DFT results

| crystal | case | theory | remark | result |
|---|---|---|---|---|
| HfF4(100) with an extra HfF4 formula unit | reaction Hf(Me2amd)* + 3 F* → HfF3(Me2amd)(g) (Me2amd = N,N'-dimethylacetamidinate) at the added Hf atom (originally bonded to 6 F), 1.52 nm² cell | RPBE//r2SCAN+rVV10 | not checked against measurements | desorption energy of the etch product 0.10 eV |
| the aqueous cleavage of the Si-N bond of Si(OH)-NH at a corner of the cage Si4(NH)6, whose other corners bear H (a cluster model of silicon nitride) by HF with H3O⁺ | 3 further explicit waters, etchant at 1 mol/L, its parts already together, an alternative to the lowest path found, associative path | PBE0-D3(BJ)/SMD//B3LYP-D4 | this method missed its lab check; ωB97M-V's Si-N barriers are far below those from measured etch rates | Gibbs energy barrier at 25 °C (largest rise from the reactants or any minimum reached first) 23.9 kJ/mol |
| the reaction CH2CCCHCHC* → CHCCCHCHC* + H* on Ir(211) | - | harmonic transition-state theory on RPBE//rev-vdW-DF2 | - | log10 of the forward rate constant in s⁻¹ (200 °C) 7.4; log10 of the forward rate constant in s⁻¹ (300 °C) 8.6; log10 of the forward rate constant in s⁻¹ (400 °C) 9.4; log10 of the backward rate constant in s⁻¹ (300 °C, per site at unit coverages) 4.2 |
| HfO2(-111) (monoclinic, hydroxylated, 2.3 terminal OH nm⁻² + 2.3 bridging OH nm⁻²) | O atom (bonded to C, and to Hf of the surface; O-C 1.17 Å, O-surface Hf 2.49 Å; one of 2 alike) of intact adsorbed W(CO)6, coverage 0.76 per nm² | r2SCAN ΔSCF on r2SCAN+rVV10 geometries | its lab check passed, but had no case like this; a bond of the surface opens | core-level O 1s binding energy (from the vacuum level of the adsorbate-free surface, calibrated to one measured line) 538.14 eV; core-level O 1s binding-energy shift (relative to the substrate's own line) 2.94 eV; initial-state part of the O 1s shift (relative to the substrate's own line) 2.57 eV; final-state (screening) part of the O 1s shift (relative to the substrate's own line) 0.37 eV |
| a free-standing (-111) film of 5 cation layers cut from monoclinic (P21/c) Hf0.5Zr0.5O2 | Hf and Zr in alternate planes, with 2 H2O taken up on each face per 44 Å² cell | PBEsol on r2SCAN+rVV10 geometries | the same calculation in r2SCAN+rVV10 missed its lab check | surface energy (mean of both faces, relative to the crystal and free H2O at 0 K) 0.17 J/m²; energy change from the bare film (per H2O taken up, negative if favorable) -1.315 eV |
| GaAs (space group F-43m) doped with S to 1.4×10²¹ cm⁻³ (6.25% substitution of As) | periodic array of neutral dopants, at the undoped r2SCAN lattice, no spin-orbit coupling | r2SCAN | not checked against measurements | band velocity relative to the undoped band's (corrected for the array's band folding, at the Fermi surface) 0.95; spectral weight kept by the unfolded band (at the Fermi surface) 84 %; share of the band on S (at the Fermi surface) 6.2 %; share of the band on the replaced atom before doping (at the Fermi surface) 2.4 % |
| amorphous In-Ga-Zn oxide (In:Ga:Zn = 2:2:1) | O atom (bonded to 2 In and 1 Ga; 3.64 Å from the defect) at interstitial H (charge -1; as a hydroxyl; nearest metals In at 2.6 Å, In at 2.8 Å, In at 2.9 Å, Ga at 3.0 Å and In at 3.1 Å) | r2SCAN | such values missed their lab check; a learned potential made the glass; the structure isn't a minimum in HSE06; metals trap two of the electrons, and in HSE06 such forms are almost never as stable as charge +1; includes a lasting rearrangement of the glass | quadrupole coupling C_Q of ¹⁷O 4.83 MHz; field-gradient asymmetry η 0.85 |
| SiBrCl on Si-terminated Mo3Si(110) | - | RPBE//rev-vdW-DF2 | the same calculation in rev-vdW-DF2 missed its lab check | formation energy (against HCl(g), SiH4(g), HBr(g) and H2(g)) -1.83 eV |
| amorphous InGaZnO_x (In/Ga/Zn molar ratio 3/1/2) | In atom (neighbours O at 2.03, 2.24, 2.25 and 2.28 Å; H at 1.74 Å; nearest metal Zn at 2.99 Å; 1.74 Å from the defect) at interstitial H (charge -1; as H on metal; nearest metals In at 1.7 Å, Zn at 2.4 Å, Zn at 2.4 Å, Zn at 2.5 Å and In at 2.8 Å) | LAK on r2SCAN geometries | such values missed their lab check, which had only other elements; a learned potential made the glass; usually not the lowest form at this charge | quadrupole coupling C_Q of ¹¹⁵In -417 MHz; field-gradient asymmetry η 0.35 |
| clean W(110) | inhibitor layer of 1-hexene (bound by BuCHCH2 → C6H11* + ½ H2), 1.48 nm² cell | optB88-vdW//r2SCAN+rVV10 | r2SCAN+rVV10 missed its lab check on layers' densities and losses | reaction energy per added molecule (from 0 to 0.7 per nm²) -1.70 eV; reaction energy per added molecule (from 0.7 to 1.3 per nm²) -1.79 eV; reaction energy per added molecule (from 1.3 to 2 per nm²) -1.29 eV; reaction energy per added molecule (from 2 to 2.7 per nm²) -1.88 eV; reaction energy per added molecule (from 2.7 to 3.4 per nm²) -0.52 eV; reaction energy per added molecule (from 3.4 to 4 per nm²) -0.12 eV |
| corundum (Al2O3) | oxygen-oxygen pair (O_i–O_i), charge +1, spin 1/2, about C1 symmetry, nucleus: Al with 5 O at 1.77 to 2.11 Å, 2.48 Å from the atom with the most spin | DD-PBE0 on HSE06 geometries | the sign means little, as η is near 1 | quadrupole coupling eQVzz/h of ²⁷Al -7.55 MHz |
| Cu + Y system (two neutral atoms in free space) | lowest electronic state found, relative to the separate atoms | scalar-relativistic ωB97M-V | not checked against measurements | interaction energy (1.2 Å apart) 45.39 eV; interaction energy (1.3 Å apart) 28.72 eV; interaction energy (1.4 Å apart) 18.17 eV; interaction energy (1.5 Å apart) 11.52 eV; interaction energy (1.6 Å apart) 7.303 eV; interaction energy (1.8 Å apart) 2.630 eV |